DFT results

DFT-HSE06 predicts that the Cu5Ag (110) surface (P4/mmm) (3.7 Å thick layer) (remark: doubtful: it includes the strain energy of another functional's geometry) has a surface energy per unit area of 1.2 J/m^2.
DFT-r2SCAN gives TaW4Mo3 (Pmmm) a D(E) averaged from about 0.4 eV below to about 0.4 eV above EF of 0.418 states/eV per atom.
DFT-PBEsol gives a (001)-oriented film of CaLiAs (thickness ~8 Å, Ba replacing the outermost Ca atoms) an average nearest-neighbour interatomic distance of 2.682 Å and a distance from a substituted site to the nearest host atom in the film of 3.009 Å.
DFT-r2SCAN gives a Sb substitutional on P (Sb_P) (next to 4 Cu and 3 Zr) in Cu2Zr2P3 (P-1) (1/12 substitution) a D(E) averaged from about 0.4 eV below to about 0.4 eV above EF of 0.349 states/eV per atom.
DFT-HSE06 gives the (010) surface of Pt7Cu4 (P-1) (9.2 Å film) (remark: doubtful: it includes the strain energy of another functional's geometry) a surface energy per unit area of 1.9 J/m^2.
sX-LDA predicts that the PtRb2H6 (110) surface (Fm-3m) (8.9 Å thick layer) (remark: doubtful: it includes the strain energy of another functional's geometry) has a surface energy per unit area of 0.2 J/m^2.
DFT-HSE06 gives In2AuCa (Cmcm) (remark: doubtful: it includes the strain energy of another functional's geometry) a formation enthalpy of -0.6 eV/atom.
optB86b-vdW predicts that Ta substituting for Hf in HfMoCr4 (F-43m) (1 in 4) has a D(E) averaged from about 0.4 eV below to about 0.4 eV above EF of 1.174 states/eV per atom.